DFT results

B3LYP-D4/C-PCM gives the 2nd Si-N scission intermediate (Si nitride model cluster: Si(NH2)2F-NHSiH3, etchant: H3PO4, solvent: water) (2 further explicit waters, etchant at 1 mol/L, associative path; at this point: adduct) a length of the Si–N bond to the leaving group of 1.710 Å, a length of the new Si-O bond of 1.663 Å and an angle between the newly formed bond and the leaving-group bond of 123 deg.
rev-vdW-DF2 predicts that the elementary step AlH3Cl* + CoCl* → AlH2Cl* + CoHCl* on Al/Co-terminated CoAl(110) (remark: this method missed its lab check; the program warned about an electronic state) has an activation energy relative to the separately adsorbed reactants of 1.43 eV.
r2SCAN+rVV10 with HSE06 band edges predicts that B-site Re in h-BN (dopant-favourable growth limit, (Δμ_Re, Δμ_B) = (0, -1.77) eV with respect to the elements) (remark: not converged with the cell's size; an unsure finite-size correction; not checked against measurements) has a formation energy E_f of the defect with charge +3 for a Fermi level at the top of the valence band of 4.05 eV, a formation energy E_f of the defect with charge +2 for a Fermi level at the top of the valence band of 3.06 eV and a formation energy E_f of the defect with charge -3 for a Fermi level at the top of the valence band of 21.65 eV.
r2SCAN+rVV10 gives a C atom (in a molecule with no bond to the surface; bonded to 3 H and Si; one of 3 alike) of intact adsorbed SiMe3(NMe2) on amorphous InGaZnO4 with 6.9 OH per nm² (coverage 0.86 per nm²) (remark: one small patch, and a learned potential made the glass; the surface is metastable, as it has a lower form) a C–H bond length of 1.09 Å, a C–Si bond length of 1.87 Å and a vertical distance above the highest heavy atom of the adsorbate-free surface of -0.6 Å.
r²SCAN gives polar Pca2₁ HfO2 containing Gd on 6.25% of cation sites together with compensating O-site vacancies on 1.56% of O sites (at zero stress, single quasirandom Hf30Gd2O63 supercell without domain walls, tensor axes: 1 long axis, 3 along P (P = 0 in fluorite)) (remark: not checked against measurements) a piezoelectric strain coefficient d33 of -1.8 pm/V, a piezoelectric strain coefficient d31 of -3.4 pm/V, a piezoelectric strain coefficient d32 of -1.9 pm/V, a piezoelectric strain coefficient d15 of -3.4 pm/V, a piezoelectric strain coefficient d24 of 6.5 pm/V and an effective thin-film piezoelectric constant d33,f, clamped in plane, along c of -3.34 pm/V.
ωB97M-V//ωB97X-D3(BJ) gives the gas-phase dissociation VO(OH)⁺ → V(OH)⁺ + O (remark: not checked against measurements; unsure, as CCSD(T) disagrees) a dissociation energy (T = 0 K) of 4.88 eV.
optB88-vdW//r2SCAN+rVV10 predicts that the reaction HfCl4 → HfCl3* + Cl* at a full inhibitor layer of butanethiol (bound by BuSH → C4H9S* + H*; 2.5 per nm²) on bare (100) face of TiC (1.21 nm² supercell) (remark: not checked against measurements; an unconfirmed saddle) has an ETS relative to the separated reactants of -1.65 eV, an ETS − EIS, with the adsorbed state as initial state (IS) of 0.88 eV and a transition-state energy difference between the inhibited and uninhibited surfaces (inhibited − uninhibited, each at its best site) of -0.56 eV.
LAK ΔSCF on r2SCAN geometries predicts that the nearest metal to an H on metal at an O vacancy holding one H (charge +1) in amorphous indium zinc oxide with an atomic In:Zn ratio of 1:3 (remark: not checked against measurements; a learned potential made the glass; some sites aren't minima in HSE06; some sites include a lasting rearrangement of the glass) has a 1σ of the Zn 2p CLS (N = 12 sites with Zn as that atom) of 0.28 eV.